At the PBEsol level, orthorhombic GeSiO4 (Cmmm) (+2.4% (001) biaxial strain, out-of-plane dimension fixed) shows a static dielectric constant of 15.0. At the PBEsol level, trigonal GaAl2B3N6 (P3m1) ([11-20]–[1-100] shear strain: +4.5%) shows a static dielectric constant of 10.7. At the PBE+D3(BJ) level, monoclinic SeS2 (C2) (+1% (010) biaxial strain) shows a static dielectric constant of 10.0. At the r2SCAN level, wurtz-stannite Li2CdSnS4 (+3.6% (001) biaxial strain, out-of-plane dimension fixed) shows a static dielectric constant of 8.1. According to LDA, trigonal Ga2AlP3 (P3m1) has a static dielectric constant of 11.8. At the LDA level, orthorhombic TiSiO4 (Cmmm) (remark: doubtful) shows a static dielectric constant of 64.2. Measurements on Ti0.5Si0.5O2 (alloy) find a static permittivity of 23 (sol-gel film calcined at 600 C, 0.5 kHz to 13 MHz, approximate). At the PBE level, rock-salt ZnO (-1% (111) biaxial strain) shows a static dielectric constant of 28.0. In experiments on unstrained ZnO (P63mc), the static permittivity is 8.75. According to PBEsol, phenacite-type Ge3N4 (initialized in the P63 phase) has a static dielectric constant of 10.1. In the lab, Ge3N4 (amorphous) shows a static permittivity of 8 (CVD film). At the PBEsol level, orthorhombic GeSnO4 (Cmmm) (remark: doubtful) shows a static dielectric constant of 13.7. According to PBEsol, β-NaS (+1% (0001) biaxial strain) (remark: doubtful) has a static dielectric constant of 8.1. At the r2SCAN+D3(BJ)-ATM level, monoclinic AlCl3 (C2/m) (+2.4% (001) biaxial strain) shows a static dielectric constant of 5.6. According to PBEsol, monoclinic KH2PO3S (Cm) (+1% (010) biaxial strain) has a static dielectric constant of 7.0. At the PBE level, monoclinic AlBN2 (Cm) (-1% (001) biaxial strain) shows a static dielectric constant of 10.6. At the PBEsol level, trigonal CdMgTe2 (P3m1) (remark: doubtful) shows a static dielectric constant of 9.4. According to PBEsol, 2H-ScCuO2 has a static dielectric constant of 13.6. At the PBE+D3(BJ) level, monoclinic Mo4Se5Te3 (Pm) (-0.5% (001) biaxial strain) (remark: doubtful) shows a static dielectric constant of 16.6. At the PBE level, rock-salt NaBr (Fm-3m) shows a static dielectric constant of 7.2. Experimentally, it has a static permittivity of 6.4 (NaCl type, infrared reflectivity oscillator fit). According to PBE, wurtzite AgI has a static dielectric constant of 7.3. When it is measured, the static permittivity is 7 (β, wurtzite). According to PBE, tetragonal NaAgO (I4/mmm) (+2% strain along [001], no Poisson relaxation) has a static dielectric constant of 6.7. According to LDA, LuYO3 (P3m1) has a static dielectric constant of 17.6. At the PBE level, trigonal ScIn2GaN4 (P3m1) (remark: doubtful) shows a static dielectric constant of 13.7. At the PBE level, tetragonal Na3VO4 (I-42m) (+2.4% (001) biaxial strain) shows a static dielectric constant of 6.1. According to r2SCAN, Mg2ZnO3 (P-3m1) (+0.8% uniaxial strain along [0001]) has a static dielectric constant of 13.8. At the PBEsol level, 3C-GeC (+1% (001) biaxial strain) shows a static dielectric constant of 11.1. According to PBEsol, rhombohedral KLaNBr (R3m) (+1.6% (11-20) biaxial strain, out-of-plane dimension fixed) has a static dielectric constant of 14.0. According to PBEsol, rock-salt AgCl (+1.5% (110) biaxial strain) has a static dielectric constant of 12.9. Measurements on unstrained AgCl (rock salt (B1), Fm-3m) find a static permittivity of 12.3 (at 1 MHz). According to PBEsol, tetragonal ZrOS (P4/nmm) (+3% uniaxial strain along [110], other dimensions held) (remark: doubtful) has a static dielectric constant of 23.5. According to PBEsol, GeTiO4 (Cmmm) (on the lattice of GeSiO4) has a static dielectric constant of 27.5. According to PBEsol, γ-SnF2 (P41212) has a static dielectric constant of 17.4. According to LDA, tetragonal NaBiTi2O6 (P4mm) has a static dielectric constant of 93.2. In the lab, Bi0.5Na0.5TiO3 (alloy, rhombohedral perovskite, R3c) shows a static permittivity of 525 (ceramic, at 1 MHz). At the r2SCAN+D3(BJ) level, rhombohedral GaAl4P5 (R3m) shows a static dielectric constant of 9.8. At the LDA level, cubic Cd3ZnS4 (P-43m) (remark: doubtful) shows a static dielectric constant of 9.6.